DFT results

When AlBV (space group Cmcm) is calculated with r²SCAN, the average Bader charge of V is 0.84 e, the average Bader charge of Al is 0.52 e and the average Bader charge of B is -1.36 e.
When BaO8P2W (space group C2/m) is calculated with r2SCAN+U shifted to the HSE06 gap, the long-wavelength limit of the optical refractive index n_∞ is 1.79, the high-frequency dielectric constant is 3.21, the refractive index at 589 nm is 1.83, the birefringence Δn at long wavelengths is 0.063, the birefringence (λ = 589 nm) is 0.070 and the direct absorption onset at α = 1 μm⁻¹ is 3.58 eV.
We ran r2SCAN+rVV10 on AsISr2 (space group R-3m) and found that its average Bader charge of Sr is 1.44 e, its average Bader charge of As is -2.03 e and its average Bader charge of I is -0.86 e.
We ran r2SCAN+rVV10 shifted to the HSE06 gap on La2S2Se (space group Immm) and found that its real part of the refractive index for E ∥ a at 589 nm is 2.51, its refractive index along the b axis at 589 nm is 2.38 and its RI at 589 nm (along c) is 2.41.
When HfNTi (space group P3m1) is calculated with HSE06, the computed band-gap energy is 0.00 eV.
We ran r2SCAN + SOC on O8PbS2Zn (space group R-3) and found that its bandgap (r2SCAN, SOC included) is 4.17 eV.
When Pd2ScTi (space group Fm-3m) is calculated with r²SCAN, the 450 nm reflectance is 26 %, the 550 nm reflectance is 36 %, the 633 nm reflectance is 68 % and the 650 nm reflectance is 71 %.
When CaZn2 (space group Fd-3m) is calculated with r²SCAN, the closest Zn–Zn contact distance is 2.75 angstrom and the d_NN(Ca–Zn) is 3.22 angstrom.